{"compound": "Mg2Pb2S3Se", "space_group": "Pm, #6", "system": "antimony on the sulfur site (site 3 of 3), 1/12 substitution", "method": "r²SCAN", "substitution energy [eV]": 3.13}
{"compound": "CsLaTe2", "space_group": "R-3m", "method": "BEEF-vdW", "remark": "doubtful: it includes the strain energy of another functional's geometry", "energy of formation [eV/atom]": -1.53}
{"compound": "Ti2WCo3Ge3", "space_group": "Amm2, #38", "method": "r²SCAN", "remark": "doubtful", "energy of formation [eV/atom]": -0.35}
{"compound": "FrCuO", "space_group": "Cmcm", "system": "(100) surface, 12.2 Å film", "method": "r2SCAN+D4", "surface energy [J/m2]": 0.29}
{"compound": "RuCo2Ag", "space_group": "P3m1", "system": "(11-20) surface, 3.9 Å film", "method": "PBEsol", "net moment [μB/atom]": 1.00}
{"compound": "RuCuAl4", "space_group": "P4/mmm", "system": "neutral Ru-on-Al antisite, 24-atom cell, from the pure elements", "method": "optB86b-vdW", "remark": "doubtful: it includes the strain energy of another functional's geometry", "defect formation energy [eV]": 1.18}
{"compound": "CrRh2", "space_group": "P-62m, #189", "method": "MACE-MPA-0 (machine-learned potential)", "volume [Å³/atom]": 13.3}
{"compound": "Cd5Zn3Se6Te2", "space_group": "R3m, #160", "system": "indium on the zinc site (site 1 of 3), 1/9 substitution", "method": "r2SCAN+D3(BJ)-ATM", "remark": "doubtful: the moment doesn't fit the electron count, so bands are partly filled on this k-mesh", "net spin moment of the cell [μB]": 0.556, "largest spin moment on one atom [μB]": 0.139}
{"compound": "Ag3GaBi3S8", "space_group": "R-3m", "system": "neutral Ga-on-Ag antisite, 30-atom cell", "method": "HSE06", "density of states within about 0.4 eV of the Fermi level [states/eV per atom]": 0.021}
{"compound": "HfTiC2", "space_group": "R3m, #160", "system": "nitrogen on the carbon site (site 8 of 8), x_N = 12.5%", "method": "r²SCAN", "lattice constant a [Å]": 3.178, "lattice constant c [Å]": 61.74, "mean distance from the doped site to its 6 nearest neighbours [Å]": 2.303, "change in volume per atom [%]": -0.747}
{"compound": "CO2", "space_group": "C2, #5", "method": "r²SCAN", "mean distance from C to its 4 nearest neighbours [Å]": 1.395}
{"compound": "Zn6SeTe5", "space_group": "Pmm2, #25", "system": "aluminum on the zinc site (site 1 of 4), 1/12 substitution", "method": "HSE06", "remark": "doubtful", "substitution energy [eV]": 1.49}
{"compound": "Cu2SiTe3", "space_group": "Cm", "method": "PBEsol", "bulk modulus [GPa]": 62}
{"compound": "Ca2Au3Ga4Al", "space_group": "P-4m2, #115", "system": "neutral interstitial oxygen atom, vs. pure elements, 30 atoms/cell", "method": "r2SCAN+rVV10", "remark": "doubtful: it includes the strain energy of another functional's geometry", "defect formation energy [eV]": -3.43}
{"compound": "Ba2LaCu3O7", "space_group": "P4mm", "system": "Cl substituting for O (site 3 of 4), 1 in 28", "method": "PBEsol", "density of states within about 0.4 eV of the Fermi level [states/eV per atom]": 0.360}
{"compound": "Hf4NbS10", "space_group": "C2/m, #12", "method": "HSE06+D3(BJ)", "remark": "doubtful: it includes the strain energy of another functional's geometry", "energy of formation [eV/atom]": -1.71}
{"compound": "CaPtGa5", "space_group": "P4/mmm, #123", "method": "r²SCAN", "lattice constant a [Å]": 4.374, "lattice constant c [Å]": 6.796}
{"compound": "MgLa2Ni3Sb4", "space_group": "P-4m2, #115", "system": "neutral magnesium on the antimony site (site 3 of 3), vs. pure elements, 30 atoms/cell", "method": "HSE06", "remark": "doubtful: it includes the strain energy of another functional's geometry", "defect formation energy [eV]": 2.34}
{"compound": "HfSn4S2Se8", "space_group": "P3m1, #156", "method": "PET-OMat-S+D3(BJ) (machine-learned potential)", "shear modulus (Hill average) [GPa]": 19.01, "Young's modulus (Hill average) [GPa]": 47.91, "elastic constant C11 [GPa]": 109.2, "elastic constant C12 [GPa]": 34.54, "elastic constant C13 [GPa]": 14.14, "elastic constant C33 [GPa]": 28.01}
{"compound": "Sc2GeSe", "space_group": "R-3m", "system": "neutral Ge vacancy, 28-atom cell, from the pure elements", "method": "PET-MAD-S 1.6 (machine-learned potential)", "defect formation energy [eV]": 2.12}
{"compound": "HfCrAl6", "space_group": "P4/mmm, #123", "system": "neutral chromium on the hafnium site, supercell size: 32 atoms", "method": "PBEsol+DMFT", "largest lasting moment of a d shell in the paramagnet [μB]": 1.952, "largest instantaneous moment of a d shell [μB]": 2.675}
{"compound": "Ti2ZnSn", "space_group": "P4/mmm, #123", "method": "r²SCAN", "lattice constant a [Å]": 4.053, "lattice constant c [Å]": 4.151}
{"compound": "Y3Ru2Ni", "space_group": "P4/mmm, #123", "method": "PET-OMat-S (machine-learned potential)", "elastic constant C44 [GPa]": 30.88, "Poisson's ratio (Hill average)": 0.325, "longitudinal speed of sound in a polycrystal [km/s]": 4.491, "transverse speed of sound in a polycrystal [km/s]": 2.287, "elastic Debye temperature [K]": 283.1}
{"compound": "K4In3GaS8", "space_group": "P1, #1", "method": "r²SCAN", "density [g/cm³]": 3.078, "mean distance to the nearest neighbour [Å]": 2.566, "lattice constant a [Å]": 6.501, "lattice constant b [Å]": 6.506, "lattice constant c [Å]": 10.55, "mean distance from In to its 4 nearest neighbours [Å]": 2.478}
{"compound": "NaBaGaF6", "space_group": "P312, #149", "system": "neutral interstitial copper atom, supercell size: 27 atoms", "method": "r²SCAN", "remark": "doubtful", "calculated widest gap near the Fermi level [eV]": 2.101}
{"compound": "MgLaScIn", "space_group": "F-43m", "system": "neutral Mg vacancy, 32-atom cell, from the pure elements", "method": "HSE06", "remark": "doubtful: it includes the strain energy of another functional's geometry", "defect formation energy [eV]": 0.76}
{"compound": "Na2ZrCl6", "space_group": "R-3, #148", "method": "MS-PBEl", "remark": "doubtful", "mean electron mass [m_e]": 3.73}
{"compound": "Ca2Ir2Ni", "space_group": "Immm", "system": "(100) surface, 8.7 Å film", "method": "r²SCAN", "work function [eV]": 3.25}
{"compound": "Zr3TiN4", "space_group": "P-1, #2", "system": "neutral zirconium on the titanium site, vs. pure elements, 32 atoms/cell", "method": "r2SCAN+D3(BJ)-ATM", "defect formation energy [eV]": -0.20}
{"compound": "MgV4AlC2", "space_group": "P-6m2, #187", "system": "germanium on the aluminum site, 1/4 substitution", "method": "HSE06", "substitution energy [eV]": 0.11}
{"compound": "CsPSSe2", "space_group": "Immm, #71", "system": "(110)-oriented surface, 22.7 Å thick", "method": "HSE06", "electron affinity [eV]": 2.99}
{"compound": "SrLa2InN", "space_group": "P2/m, #10", "system": "aluminum on the indium site, 1/6 substitution", "method": "r²SCAN", "density of states within about 0.4 eV of the Fermi level [states/eV per atom]": 0.505}